Computed values

Task: estimate the r2SCAN with semicore states result for an In atom (bonded to 5 O at 2.04 to 2.21 Å) in a-InGaO (In:Ga = 3:1) (pristine, quenched model 8) (remark: such values missed their lab check, which had only other elements; a learned potential made the glass; the sign means little, as η is near 1).
Answer: quadrupole coupling C_Q of ¹¹⁵In 198 MHz

Q: What does rev-vdW-DF2 give for RhCp(cyclo[CCH2CH2CHCHCH2CH2CH]) adsorbed on Rh(100) (remark: an adsorbate's ring lies on the surface, and has nearly left its metal)?
A: The net Bader charge on the adsorbate is -0.23 e, the work function change on adsorption (one adsorbate per 1.82 nm²) is -1.09 eV and the highest harmonic wavenumber of the adsorbate is 3094 cm-1.

Q: What does RPBE at r2SCAN's lattice give for a nearest-neighbor Hf_Y–H_i pair in C-type Y2O3 (C1 geometry, q = 0)?
A: The mean distance from H to 4 Y neighbours (for the defect's H) is 2.311 Å.

Q: What does rev-vdW-DF2 give for the transition state for B penetration into the Sc-terminated ScSi(010) surface (axes c < a < b, 1.7 B atoms/nm², between its most stable site up to 2.15 Å deep and that 2.15 to 4.3 Å deep) (remark: run without spin, though it may be magnetic; the saddle leads to a state with a displaced host atom)?
A: The height of B above the clean surface's top atoms is -2.27 Å, the distance from B to the nearest Si is 1.92 Å, the distance from B to the nearest Sc is 2.24 Å and the Bader charge of B is -1.98 e.

Q: What does r2SCAN on r2SCAN+rVV10 geometries give for the reaction Zn-O + H2O → Zn-OH + H-O of one molecule with one Zn-O bond in vitreous ZnSnO3 (typical-bond average, N = 3) (remark: barely checked against measurements; a learned potential made the glass; probably about 0.2 eV too low, to judge by coupled cluster on molecules; the search is unsure in glasses with a metal; a higher saddle may lie on the way; at some sites the energy may include a settling of the glass; at some sites the H passes by way of another atom)?
A: The transition-state energy (relative to the free gas and the empty glass) is 1.56 eV.

Q: What does hybrid DFT (HSE06) give for a nearest-neighbor Cl_O–Nb_Zr pair in monoclinic ZrO2 (charge -1, spin 1/2, on the O site with 3 Zr at a mean 2.09 Å, about C1 symmetry, nucleus: O with 3 Zr at 2.12 to 2.18 Å and 1 Nb at 2.20 Å, 2.2 Å from the atom with the most spin)?
A: The isotropic ¹⁷O hyperfine coupling a is -0.99 MHz, the axial ¹⁷O hyperfine coupling b (A∥ = a + 2b) is -4.79 MHz, the quadrupole coupling eQVzz/h of ¹⁷O is -0.53 MHz, the field-gradient asymmetry η is 0.68, the net spin on the atom (in its Voronoi cell) is 0.042 electrons and the net p spin on the atom (in its PAW sphere) is 0.015 electrons.

Task: estimate the HSE06 ΔSCF on r2SCAN+rVV10 geometries result for an F atom (in F5Mo; bonded to Mo, and to Sn of the surface) of reacted MoF6 (split into F5Mo (on O and Sn) and F (on Sn)) on pristine rutile SnO2(110) (adsorption density 0.78 nm⁻²) (remark: its lab check passed, but had no case like this; other products may be lower; less sure, as electrons probably drifted into a level that the hole pulls down).
Answer: core-level F 1s binding energy (from the vacuum level of the adsorbate-free surface, calibrated to one measured line) 692.12 eV

Q: What does HSE06-D3(BJ)//r2SCAN+rVV10 give for the reaction Ga-O-H* + SiH3(NiPr2) → Ga-O-SiH3* + HNiPr2 (next cycle's ligand exchange; following O-H* + GaMe3 → O-GaMe2* + CH4 and then O-GaMe2* + H2O → O-GaMe(OH)* + CH4 and then O-GaMe(OH)* + H2O → O-Ga(OH)2* + CH4; the grafted Ga is bonded to one O and one OH of the surface) on OH-terminated α-cristobalite SiO2(101) with 4.9 OH nm⁻² as single silanols (slab area 1.63 nm² per cell) (remark: not checked against measurements; the reference surface relaxed to a lower form; the starting fragment isn't quite the equation's)?
A: The adsorption energy before reaction (negative if bound) is -0.96 eV, the reaction energy (from the separated reactants to the separated products) is -0.61 eV, the reaction energy (from the separated reactants to the adsorbed products, before desorption) is -1.01 eV and the desorption energy of the gaseous product is 0.40 eV.

Task: estimate the r2SCAN+rVV10 result for a Pca2_1 Hf0.5Zr0.5O2(111) ferroelectric capacitor with Pt(111) electrodes under short-circuit boundary conditions (6 cation planes thick, ordered alloy, fcc Pt strained to fit the film, abrupt single-domain model, polarization counted from cubic fluorite, with W in place of all the outermost cations and 1 O added for each outermost cation at its top interface, polarized away from the top interface) (remark: not checked against measurements; the film became distorted at an interface).
Answer: mean out-of-plane polar cation-anion offset in the bulk 0.17 Å

Task: estimate the HSE06 on r2SCAN geometries result for an O atom (bonded to 2 In, 1 Ga and 1 Zn; 2.44 Å from the defect) at interstitial H (charge -1; as H on metal; nearest metals Zn at 1.9 Å, In at 1.9 Å, Zn at 2.1 Å, Zn at 2.2 Å and In at 3.4 Å) in amorphous InGaZnO_x (In/Ga/Zn molar ratio 2/1/3) (remark: such values missed their lab check; a learned potential made the glass; usually not the lowest form at this charge; includes a lasting rearrangement of the glass).
Answer: quadrupole coupling C_Q of ¹⁷O -3.42 MHz

Q: What does rev-vdW-DF2 give for an ordered monolayer of the phosphonic acid C12H11O3P (R-PO(OH)2 → RPO3H* + H*, R = biphenyl-4-yl, H* on a surface anion) on unmodified GaN (10-10) surface (surface density 3.04 molecules per nm², 1 in each cell) (remark: not checked against measurements; protons moved, so the layer isn't quite the equation's product)?
A: The reaction energy per molecule (from the uncoated surface and the gas, negative if favourable) is -5.70 eV and the reaction energy per area (from the uncoated surface and the gas, negative if favourable) is -17.3 eV/nm².

Q: What does DD-r2SCAN give for a Rh_Ga center in beta-Ga2O3 (gallium site having 6 oxygen neighbours, mean distance 2.00 Å, excess of spin-up over spin-down worth 1 μB at charge +1 and 0 μB at charge 0) (remark: such barriers missed their lab check, and real ones can be far lower)?
A: The classical capture barrier from the configuration-coordinate curves (electron capture at charge +1) is 2.10 eV and the Marcus capture barrier (electron capture at charge +1) is 2.21 eV.

Q: What does ωB97M-V//ωB97X-D3(BJ) give for gaseous CrCpF (name: (cyclopentadienyl)fluorochromium)?
A: The ground-state spin multiplicity is 5.

Task: estimate the LDA on r2SCAN+rVV10 geometries result for a free-standing (111) film of 6 cation layers cut from monoclinic (P21/c) ZrO2 (bare, doped with 1 Sr for Zr and 1 O vacancy per 49 Å² cell, dopants in the outermost cation layer) (remark: the same calculation in r2SCAN+rVV10 missed its lab check).
Answer: segregation energy from the film's middle (negative if favorable) -1.917 eV per Sr

Q: What does detailed balance with unit sticking on RPBE//rev-vdW-DF2 give for MoO2Br2(ads) on Mo5Si3(110) with Si termination (remark: the same calculation in rev-vdW-DF2 missed its lab check on binding energies)?
A: The log10 of the desorption rate constant in s⁻¹ (200 °C) is 9.7, the log10 of the desorption rate constant in s⁻¹ (300 °C) is 11.3 and the log10 of the desorption rate constant in s⁻¹ (400 °C) is 12.4.

Task: estimate the DD-r2SCAN result for Si on As's site next to a vacancy of B in cubic BAs (space group F-43m) (in its lowest form at each charge) (remark: not checked against measurements).
Answer: relaxation volume (charge -2, Fermi level at the valence band top) -4.3 Å³, relaxation volume (charge -2, Fermi level at the conduction band bottom) -2.2 Å³, slope of the formation energy with tensile biaxial strain in the (001) plane (charge -2, Fermi level at the valence band top) 59 meV/%, slope of the formation energy with tensile strain under uniaxial stress along [110] (charge -2, Fermi level at the valence band top, minimum over orientations) -37 meV/% and slope of the formation energy with tensile strain under uniaxial stress along [110] (charge -2, Fermi level at the valence band top, maximum over orientations) 95 meV/%